Crystal & Space group & Theory & Remark & Result \\
\hline
orthorhombic K$_{2}$SrCdBiSb & I2$_{1}$2$_{1}$2$_{1}$, orthorhombic & hybrid DFT (HSE06) & doubtful & harmonic mean of the directional hole effective masses 0.276 m_0 \\
monoclinic strontium palladium platinum hydride Sr$_{2}$PdPtH$_{8}$ & C2/m, monoclinic & N12 & - & harmonic mean of the directional hole effective masses 0.828 m_0 \\
Pb2SnZnTe4 & Pm & DFT (r2SCAN) & - & harmonic mean of the directional hole effective masses 0.540 m_0 \\
triclinic In$_{2}$IClBr$_{4}$ & P1, triclinic & MS0 & doubtful & harmonic mean of the directional hole effective masses 1.535 m_0 \\
rhombohedral sodium zinc arsenide Na$_{4}$ZnAs$_{2}$ & R$\bar{3}$m, rhombohedral & DFT-PBEsol & - & harmonic mean of the directional hole effective masses 0.663 m_0; Voigt–Reuss–Hill shear modulus 10.80 GPa; VRH-averaged elastic modulus E 27.95 GPa; C11 44.85 GPa; C12 10.82 GPa \\
orthorhombic Na$_{2}$Cu$_{2}$SSe & Amm2, orthorhombic & DFT (r2SCAN) & doubtful & harmonic mean of the directional hole effective masses 0.524 m_0 \\
rhombohedral Ba$_{3}$Cd$_{3}$SbAs$_{2}$H$_{3}$ & R3, rhombohedral & TM & - & harmonic mean of the directional hole effective masses 0.254 m_0 \\
rhombohedral lithium potassium bismuth fluoride LiK$_{2}$BiF$_{6}$ & R$\bar{3}$, rhombohedral & hybrid DFT (HSE06) & doubtful & harmonic mean of the directional hole effective masses 2.937 m_0 \\
orthorhombic Rb$_{2}$PdTeSe & Imm2, orthorhombic & DFT (LDA) & - & harmonic mean of the directional hole effective masses 0.862 m_0 \\
tetragonal Th$_{4}$N$_{4}$BrCl$_{3}$ & I4mm, tetragonal & DFT (r2SCAN) & - & harmonic mean of the directional hole effective masses 1.130 m_0; highest Gamma-point phonon wavenumber of the calculated cell 668.3 1/cm; ΔH$_{mix}$ relative to ThNCl (P4/nmm) and ThNBr (P4/nmm) 6.901 meV atom⁻¹ \\
monoclinic Na$_{2}$HfBr$_{2}$I$_{4}$ & C2/m, monoclinic & DFT-PBEsol & - & harmonic mean of the directional hole effective masses 1.784 m_0 \\
In2GaAl2P5 & R3m & r²SCAN+D3(BJ)-ATM & - & harmonic mean of the directional hole effective masses 0.288 m_0 \\
tetragonal Na$_{2}$Mg$_{2}$PBi & P4mm, tetragonal & r²SCAN+D4 & doubtful & harmonic mean of the directional hole effective masses 0.421 m_0 \\
BePb3S4 & I-42m & DFT-PBEsol & - & harmonic mean of the directional hole effective masses 0.484 m_0 \\
Ag2ZnSiSe4 & I-4 & DFT-PBEsol & - & harmonic mean of the directional hole effective masses 0.278 m_0; Voigt–Reuss–Hill shear modulus 17.46 GPa; VRH-averaged elastic modulus E 47.86 GPa; C11 81.12 GPa; C12 55.16 GPa; C13 53.48 GPa \\
monoclinic K$_{4}$Pd$_{2}$S$_{3}$O$_{3}$ & Cm, monoclinic & BLYP & doubtful & harmonic mean of the directional hole effective masses 3.035 m_0 \\
tetragonal lithium silver aluminum telluride LiAgAl$_{2}$Te$_{4}$ & I$\bar{4}$2m, tetragonal & r²SCAN+rVV10 & doubtful & harmonic mean of the directional hole effective masses 0.428 m_0 \\
monoclinic indium gallium aluminum nitride InGa$_{3}$Al$_{2}$N$_{6}$ & Cm, monoclinic & DFT-PBEsol & - & harmonic mean of the directional hole effective masses 0.472 m_0; Voigt–Reuss–Hill shear modulus 94.99 GPa; VRH-averaged elastic modulus E 242.5 GPa; ν$_{H}$ 0.277; theoretical Vickers hardness (H$_{v}$, empirical model) 14.34 GPa \\
orthorhombic strontium palladium oxide SrPdO$_{3}$ & Cmcm, orthorhombic & DFT (r2SCAN) & - & harmonic mean of the directional hole effective masses 2.139 m_0; highest Gamma-point phonon wavenumber of the calculated cell 592.3 1/cm \\
rhombohedral aluminum indium gallium nitride Al$_{2}$In$_{2}$GaN$_{5}$ & R$\bar{3}$m, rhombohedral & DFT (r2SCAN) & doubtful & harmonic mean of the directional hole effective masses 0.700 m_0 \\
tetragonal Al$_{6}$P$_{5}$As & P$\bar{4}$m2, tetragonal & DFT-PBEsol & - & harmonic mean of the directional hole effective masses 0.351 m_0; Voigt–Reuss–Hill shear modulus 44.69 GPa; VRH-averaged elastic modulus E 114.0 GPa; C11 153.3 GPa; C12 36.18 GPa \\
monoclinic mercury zinc selenide HgZn$_{2}$Se$_{3}$ & C2, monoclinic & DFT (LDA) & - & harmonic mean of the directional hole effective masses 0.384 m_0 \\
monoclinic Mg$_{2}$CdHgS$_{3}$Se & Pm, monoclinic & EV93 & - & harmonic mean of the directional hole effective masses 0.550 m_0 \\
rhombohedral Mg$_{3}$BeS$_{2}$Se$_{2}$ & R3m, rhombohedral & MN15-L & - & harmonic mean of the directional hole effective masses 0.723 m_0 \\